Simulation summary

monoclinic-phase HfO₂(010) capacitor with W(110) electrodes and 5.6 excess O atoms per nm², Hf atom (bonded to 6 O at 2.03 to 2.17 Å; 2.0 Å from the defect's centre; 2.8 Å into the monoclinic HfO2(010) from the electrode's outer plane) at an O vacancy (1.8 Å into the monoclinic HfO2(010) from the electrode's outer plane) in a stack / r2SCAN ΔSCF (remark: atoms' shifts narrowly missed their lab check; one small model of the interface; a final state screened by an electron from the metal, up to 1 eV under the poorly screened one; the oxide's binding energies are probably too high) / difference of the Hf 4f binding energy from that of gaseous HfF4 (the solid's counted from the Fermi level, and the gas's from the vacuum level) -9.23 eV
Ti₃AlC(001)/a-HfO₂/Ti₃AlC(001) stack, Hf atom (bonded to 6 O at 2.00 to 2.30 Å; bonded to the added O; 2.7 Å into the amorphous HfO2 from the electrode's outer plane) at interstitial O (1.8 Å into the amorphous HfO2 from the electrode's outer plane) in a stack / r2SCAN ΔSCF (remark: atoms' shifts narrowly missed their lab check; one small model of the interface; the stack's own moments are left out; a final state screened by an electron from the metal, up to 1 eV under the poorly screened one; the oxide's binding energies are probably too high) / difference of the Hf 4f binding energy from that of gaseous HfF4 (the solid's counted from the Fermi level, and the gas's from the vacuum level) -8.45 eV